Computed values

Ba2SbO2SI (P21/m) by r2SCAN+rVV10 => field gradient Vzz (Sb) -32.6 ×10²¹ V/m², field gradient's asymmetry (Sb) 0.06, quadrupole coupling size (Sb) 429 MHz, highest NQR line (Sb) 128 MHz, field gradient Vzz (O) 8.22 ×10²¹ V/m², field gradient's asymmetry (O) 0.13
HgMn(SCN)<sub>4</sub> (I-4) by r2SCAN shifted to the HSE06 gap => onset of direct absorption at 1 per μm 3.69 eV, calculated onset above band gap 0.23 eV, onset of direct absorption at 10 per μm 4.01 eV, direct absorption at 589 nm 0.00 per μm, efficiency of an ideal solar cell 0.5 μm thick by direct absorption 0.5 %